Simulation summary

fluorinated (101) surface of anatase TiO2 carrying 5.2 terminal (singly bonded) and 5.2 bridging F per nm², surface Ti atom (bonded to 2 F and 4 O, and to O of the adsorbate; 1.4 Å below the adsorbate-free surface's top heavy atom) beside intact adsorbed iPrOH, at a coverage of 0.86/nm² by r2SCAN ΔSCF on r2SCAN+rVV10 geometries (remark: its lab check passed, but had no case like this; less sure, as electrons probably drifted into a level that the hole pulls down; less sure for a transition metal in a compound) => binding energy offset of the titanium 2p3/2 photoemission peak from the substrate's own peak 0.70 eV, final-state term of ΔEB(Ti 2p3/2) relative to the substrate peak 0.27 eV